Calculated properties

Q: What does r2SCAN meta-GGA give for ordered KAlSe0.5S1.5 (No. 1)?
A: The mean nearest-neighbour (NN) distance of selenium for a coordination number of 2 is 2.405 Å.

Q: What does r2SCAN meta-GGA give for K2MgGeSe2S2 (No. 5)?
A: The mean nearest-neighbour (NN) distance of selenium for a coordination number of 2 is 2.496 Å and the mean nearest-neighbour (NN) distance of sulfur for a coordination number of 2 is 2.364 Å.

Q: What does r2SCAN+D3(BJ) give for Al2P2Se5S (Cm)?
A: The mean nearest-neighbour (NN) distance of selenium for a coordination number of 2 is 2.408 Å and the mean nearest-neighbour (NN) distance of sulfur for a coordination number of 2 is 2.227 Å.

Task: estimate the r2SCAN meta-GGA result for KAlSe2 (No. 5).
Answer: mean nearest-neighbour (NN) distance of selenium for a coordination number of 2 2.391 Å

Q: What does r2SCAN meta-GGA give for K2MgGeSeS3 (Cm)?
A: The mean nearest-neighbour (NN) distance of selenium for a coordination number of 2 is 2.494 Å and the mean nearest-neighbour (NN) distance of sulfur for a coordination number of 2 is 2.363 Å.

Task: estimate the HSE06 hybrid DFT result for Cs2CdSeS (No. 46).
Answer: mean nearest-neighbour (NN) distance of selenium for a coordination number of 2 2.705 Å

Task: estimate the r2SCAN+rVV10 result for W2SnSe5Te (No. 8).
Answer: mean nearest-neighbour (NN) distance of selenium for a coordination number of 2 2.575 Å

Task: estimate the r2SCAN meta-GGA result for ordered SnSe1.5S0.5 (No. 5).
Answer: mean nearest-neighbour (NN) distance of selenium for a coordination number of 2 2.544 Å and mean nearest-neighbour (NN) distance of sulfur for a coordination number of 2 2.423 Å

Q: What does rVV10 give for Ge2STe2Se (Cm)?
A: The mean nearest-neighbour (NN) distance of selenium for a coordination number of 2 is 2.454 Å and the mean nearest-neighbour (NN) distance of tellurium for a coordination number of 2 is 2.643 Å.

Task: estimate the HSE06 hybrid DFT result for GaAlSe3 (No. 9).
Answer: mean nearest-neighbour (NN) distance of selenium for a coordination number of 2 2.404 Å

Task: estimate the r2SCAN meta-GGA result for ordered CaAl2Se0.5S3.5 (No. 6).
Answer: mean nearest-neighbour (NN) distance of selenium for a coordination number of 2 2.386 Å and mean nearest-neighbour (NN) distance of sulfur for a coordination number of 2 2.264 Å

Q: What does r2SCAN+D3(BJ) give for Sb2O2Se (No. 11)?
A: The mean nearest-neighbour (NN) distance of selenium for a coordination number of 2 is 2.561 Å.